formula; system; functional; remark; result
tungsten (110) surface with an ordered (2×1) oxygen adlayer in three-fold hollows at half-monolayer coverage; "reaction HfCl4 → HfCl3* + Cl* at a full inhibitor layer of (dimethylamino)trimethylsilane (bound by SiMe3(NMe2) → SiC3H9* + C2H6N*; 1.2 per nm²), less one molecule per cell,, 1.70 nm² surface unit cell"; rev-vdW-DF2//r²SCAN+rVV10; not checked against measurements; "transition-state energy (relative to the separated reactants) -1.78 eV; activation barrier (from the adsorbed state) 0.05 eV; reaction energy (from the separated reactants to the adsorbed products) -1.84 eV"
bare Cu(111); Mo(C6H6)2 adsorbed, 0.88 nm² cell; r²SCAN+rVV10; -; "change in the cell's dipole moment on adsorption (positive if its positive end points outward) 1.02 e Å; change in work function on adsorption -2.09 eV; zero-point correction to the adsorption energy 0.00 eV; harmonic entropy of adsorption (250 °C, 1 bar) -154 J/(mol K)"